Calculations on Pt14BiSi20 (P1, #1) (close pair) with r²SCAN yield a shortest distance between the two Bi atoms of 3.438 Å.
With PBEsol, we obtain for V3Al (Cmmm) a density of states within about 0.2 eV of the Fermi level of 1.175 states/eV per atom and a mean Fermi velocity of 2.820 10⁵ m/s.
Calculations on ScAl2Si(100) surface (I-4m2, #119) (7.7 Å film) with HISS (remark: doubtful: it includes the strain energy of another functional's geometry) yield a surface energy of 1.34 J/m2.
Calculations on the (100) surface of AgInS2 (Pna21) (14.0 Å film) with PBEsol yield an ionization potential of 5.70 eV.